Calculated properties

According to r²SCAN, CaPd2Al (space group Pmmn, #59) has a V/N of 20.0 Å^3/atom.